First-principles data

Within r2SCAN on HSE06 geometries, indium incorporated on the zirconium sublattice in baddeleyite (ZrO₂) (charge 0, spin 1/2, about C1 symmetry, nucleus: O with 2 Zr at 2.04 to 2.11 Å and 1 In at 2.10 Å, 2.72 Å from the atom with the most spin) (remark: a lower, rearranged state exists) is found to have an e²qQ/h for ¹⁷O of -2.31 MHz and a Voronoi spin population of the atom of 0.033 electrons. Within r2SCAN on HSE06 geometries, the magnesium–nitrogen complex (Mg_Al–N_O) in alpha-Al₂O₃ (charge -1, spin 1/2, about C1 symmetry, nucleus: O with 3 Al at 1.82 to 1.92 Å and 1 Mg at 1.97 Å, 2.88 Å from the atom with the most spin) is found to have an e²qQ/h for ¹⁷O of 2.33 MHz and a Voronoi spin population of the atom of 0.022 electrons. Within HSE06, the tungsten–hydrogen complex (W_Hf–Hᵢ) in ordered Hf₀.₅Zr₀.₅O₂ [Pc] (polar orthorhombic phase, Hf and Zr in alternate (001) planes, charge +1, spin 1, about C1 symmetry, nucleus: O with 1 W at 2.07 Å, 2 Zr at 2.15 to 2.28 Å and 1 Hf at 2.23 Å, 2.07 Å from the atom with the most spin) (remark: the sign means little, as η is near 1) is found to have an e²qQ/h for ¹⁷O of 1.61 MHz and a quadrupolar asymmetry parameter η_Q of 1. The niobium–oxygen complex (Nb_Hf–Oᵢ) in m-HfO₂ (charge 0, spin 1/2, about C1 symmetry, nucleus: O with 1 O at 2.03 Å and 3 Hf at 2.08 to 2.20 Å, 2.03 Å from the atom with the most spin) was studied in r2SCAN on HSE06 geometries (remark: this charge is never the stable one), where its e²qQ/h for ¹⁷O equals -4.01 MHz and its Voronoi spin population of the atom equals 0.386 electrons.